First-principles data

1. Rh2Cu3 (space group I4/mmm), at 16 GPa: HSE06 hybrid DFT (remark: without LO-TO splitting) highest zone-center phonon frequency 278 cm-1
2. BaSnN2 (space group P4/nmm), on the lattice of BaTiN2: HISS (remark: without LO-TO splitting) highest zone-center phonon frequency 756 cm-1
3. Au₂HPS₄ (space group P1), +3% (001) biaxial strain, out-of-plane dimension fixed: r2SCAN meta-GGA (remark: without LO-TO splitting) highest zone-center phonon frequency 2604 cm-1
4. MgSeO4 (space group I-4): r2SCAN meta-GGA (remark: without LO-TO splitting) highest zone-center phonon frequency 915 cm-1
5. W₂V₅Ta (space group I4/mmm): PET-MAD-S 1.6 (machine-learned potential) (remark: without LO-TO splitting) highest zone-center phonon frequency 300 cm-1
6. Pd₂Co₃Fe (space group P2/m), in the unit cell of FeCo₃Ni₂: GGA-PBEsol (remark: without LO-TO splitting) highest zone-center phonon frequency 369 cm-1
7. RuCo₂Si₂ (space group I4/mmm), biaxially strained by +2% in the (001) plane: r2SCAN meta-GGA (remark: without LO-TO splitting) highest zone-center phonon frequency 542 cm-1
8. Zn₂Be₂Se₃Te (space group R3m): r2SCAN meta-GGA (remark: without LO-TO splitting) highest zone-center phonon frequency 545 cm-1
9. Al₈P₇As (space group F4̄3m): GGA-PBEsol (remark: without LO-TO splitting) highest zone-center phonon frequency 429 cm-1
10. L12 Rh₃V, uniaxial strain ∥ [111]: -1.5%: HSE06 hybrid DFT (remark: without LO-TO splitting) highest zone-center phonon frequency 260 cm-1
11. Al₄GaAs₅ (space group I4̄): r2SCAN meta-GGA (remark: without LO-TO splitting) highest zone-center phonon frequency 358 cm-1
12. Al₂BaS₄ (space group I422): DFT-LDA (remark: without LO-TO splitting) highest zone-center phonon frequency 511 cm-1
13. CeRbS₂ (space group R3̄m): MACE-MPA-0 (machine-learned potential) (remark: without LO-TO splitting) highest zone-center phonon frequency 230 cm-1
14. In₄HgP₄Se (space group R3m): GGA-PBEsol (remark: without LO-TO splitting) highest zone-center phonon frequency 323 cm-1
15. InGa2P3 (space group I-4m2), +2.4% biaxial strain in the (001) plane, other dimensions held: GGA-PBEsol (remark: without LO-TO splitting) highest zone-center phonon frequency 336 cm-1
16. Sc3CoPd2 (space group P4/mmm): HSE06 hybrid DFT (remark: without LO-TO splitting) highest zone-center phonon frequency 249 cm-1